Simulation summary

At the r²SCAN with HSE06 band edges level, a substitutional Se impurity at the N site (Se$_{\mathrm{N}}$) in beta-Si$_3$N$_4$ (space group P6$_3$/m, No. 176) (2c site (1/3, 2/3, 0.25)) (remark: further charges may be stable) shows a ZPL position for hole capture by a center of charge -1 of 3.69 eV, a reorganisation energy λ for hole capture by a centre of charge -1 of 1.12 eV, an avg. phonon energy (h⁺ capture at q = -1) of 72 meV, a Huang–Rhys factor (lower bound) for hole capture in the -1 charge state of 15.5, a classical NMP hole-capture barrier (initial charge state -1) of 1.47 eV and a PL band maximum ħω_max for radiative capture of a VBM hole in charge state -1 of 2.57 eV.
At the r²SCAN+rVV10 level, monoclinic PtAlTe$_4$ (space group C2/m, No. 12) shows a work function W of the 2D sheet of 5.27 eV, an overall nucleus-to-nucleus thickness of the 2D sheet of 3.30 Å, a bulk interlayer spacing of 5.60 Å and a distance of closest approach between atoms of different layers of 3.49 Å.
At the HSE06 hybrid DFT level, rhombohedral ZnSnF$_6$(01-12) surface (space group R-3, No. 148) (terminated by half a layer of F, with 2 F and ZnSn beneath, from the bulk band edges) shows an electron affinity of 5.58 eV.
According to r²SCAN with HSE06 band edges, O vacancy in MgTa2O6 (space group Pbcn) (site 8d at 0.08 0.12 0.59) has a charge-state transition level (2+/1+) referenced to the VBM of 3.95 eV, a charge-state transition level (2+/1+) under the CBM of 1.81 eV, a charge-state transition level (1+/0) referenced to the VBM of 4.42 eV, a charge-state transition level (1+/0) under the CBM of 1.34 eV, a charge-state transition level (0/1-) referenced to the VBM of 5.28 eV and a charge-state transition level (0/1-) under the CBM of 0.48 eV.
According to HSE06 hybrid DFT, triclinic CuCd$_2$(PO$_4$)$_2$(011) surface (space group P-1, No. 2) (Cd-terminated, with O beneath, from the bulk band edges) has an electron affinity of 3.33 eV.
According to r²SCAN+rVV10 with HSE06 band edges, a La antisite on the K site (La$_{\mathrm{K}}$) in rhombohedral KLaS$_2$ (space group R-3m, No. 166) (at the chemical potential limit most favorable to the defect) (remark: further charges may be stable) has a midgap formation energy of -1.59 eV.
According to r²SCAN with HSE06 band edges, a vacant S site (Vac$_{\mathrm{S}}$) in monoclinic Y$_2$OS$_2$ (space group P2$_1$/c, No. 14) (Wyckoff position 4e at (0.42, 0.22, 0.47)) (remark: further charges may be stable) has a charge-state transition level (2+/1+) referenced to the VBM of 2.16 eV, a charge-state transition level (2+/1+) under the CBM of 1.42 eV, a charge-state transition level (1+/0) referenced to the VBM of 2.80 eV and a charge-state transition level (1+/0) under the CBM of 0.78 eV.
At the HSE06 hybrid DFT level, Si$_{\mathrm{i}}$ diffusion in zinc-blende ZnSe (neutral charge state) shows a barrier to long-range migration in three dimensions of 0.66 eV.
According to r2SCAN meta-GGA, orthorhombic BaMn$_3$(PO$_4$)$_3$ (space group Imma, No. 74) has a nearest-neighbour P–O distance of 1.52 Å, a nearest-neighbour Mn–O distance of 1.98 Å and a nearest-neighbour Ba–O distance of 2.73 Å.
At the r²SCAN with HSE06 band edges level, a substitutional Nb impurity at the W site (Nb$_{\mathrm{W}}$) in double perovskite Ca$_2$MgWO$_6$ shows a FWHM at 300 K of the luminescence from electron capture by a centre of charge 0 of 0.63 eV.
According to r2SCAN meta-GGA, the (100) surface of half-Heusler MgNiSb (space group F-43m) (ending in half a plane of Ni over MgSb) has a surface energy per unit area of 1.23 J/m².
At the r²SCAN with HSE06 band edges level, a substitutional Al impurity at the Si site (Al$_{\mathrm{Si}}$) in monoclinic BaSrMgSi$_2$O$_7$ (space group P2$_1$, No. 4) (Wyck. 2a, frac. coords. 0.46 0.2 0.88) shows a charge-state transition level (0/1-) referenced to the VBM of 2.00 eV and a charge-state transition level (0/1-) under the CBM of 4.30 eV.
According to r²SCAN with HSE06 band edges, a substitutional N impurity at the O site (N$_{\mathrm{O}}$) in orthorhombic Sn$_7$GeO$_{16}$ (space group Immm, No. 71) (crystallographic site 8l, atomic coordinates 0, 0.19, 0.38) (remark: further charges may be stable) has a photoluminescence linewidth at 300 K for recombination of a valence-band hole with the defect in charge state -1 of 0.63 eV.
According to HSE06 hybrid DFT, Ag on a lattice site (Ag$_{\mathrm{Si}}$) in diamond cubic Si (space group Fd-3m, No. 227) (remark: another spin is within 0.1 eV) has a net magnetic moment of the defect with charge +1 of 2 μB and a net magnetic moment of the defect with charge -1 of 2 μB.
According to r2SCAN meta-GGA, tetragonal Y$_5$Al(100) surface (space group P4/mmm, No. 123) (terminated by half a layer of Y$_2$Al, with 3 Y beneath) has a local magnetic moment of the topmost Y atoms of 0.03 μB.
At the r2SCAN meta-GGA level, the (100) surface of La2CrN4 (space group Pnma) (ending in La over 2 N, N, Cr and LaN, from the bulk band edges) shows an ionization potential (IP) of 4.22 eV.